First-principles data

a free-standing (010) film of 6 cation layers cut from polar orthorhombic (Pca21) ZrO2 (polar axis c, with 1 × (O replaced by 2 F) on each face per 27 Å² cell) was studied in LDA on r2SCAN+rVV10 geometries (remark: not checked against measurements; the bare film is only metastable), where its energy change from the bare film (per O replaced by 2 F, taking up HF and giving off H2O, negative if favorable) equals -2.563 eV.
a free-standing (101) film of 8 cation layers cut from polar orthorhombic (Pca21) HfO2 (polar axis c, with 1 × (O replaced by N on the positive face and O replaced by F on the negative face) per 36 Å² cell) was studied in r2SCAN on r2SCAN+rVV10 geometries (remark: not checked against measurements; the bare film is only metastable), where its energy change from the bare film (per pair of charges put on the faces, taking up HF and NH3 and giving off H2O, negative if favorable) equals -0.461 eV.